Calculated properties

formula	symmetry	system	theory	remark	E_surf [J/m2]	measured
ZrTiSi4	F222	(110) surface, 6.4 Å film	r2SCAN	doubtful: it includes the strain energy of another functional's geometry	2.04	-
NiAs-type CrSb	P63/mmc	(11-20) surface, 4.0 Å film	r2SCAN	doubtful: it includes the strain energy of another functional's geometry	0.72	-
PdPb2Sn2	P2/c, #13	(100) slab, 18.1 Å thick film	PBEsol	doubtful: it includes the strain energy of another functional's geometry	0.34	-
L12 PdNi3	Pm-3m	(111) surface, 4.2 Å film	CHGNet 0.3.0 (machine-learned potential)	-	1.47	-
Mg2SnSiN4	I-4	(100) surface, 7.1 Å film	PET-OMat-S+D3(BJ) (machine-learned potential)	-	3.06	-
InGaAl2N4	I-4, #82	(100) slab, 4.6 Å thick film	PBE	doubtful: it includes the strain energy of another functional's geometry	2.10	-
Co2NiSi6	P-3m1, #164	(11-20) slab, 3.8 Å thick film	PBE	-	1.50	-
Ga3P2As	Cm, #8	(010) slab, 11.7 Å thick film	PBE+D3(BJ)	doubtful: it includes the strain energy of another functional's geometry	0.91	-
zinc tin trioxide	C2/m, #12	(001) slab, 15.3 Å thick film	SevenNet-l3i5 (machine-learned potential)	-	0.78	-
NbMnP	Pnma, #62	(010) slab, 3.6 Å thick film	PBE	-	2.36	-
NaLiV2O6	C2/c	(001) surface, 10.7 Å film	PBEsol	-	0.37	-
4H-Ag	P63/mmc	(0001) surface, 4.7 Å film	WC	doubtful: it includes the strain energy of another functional's geometry	0.98	Ag (Fm-3m): mean surface energy = 1.14 J/m² (crystal-vapor)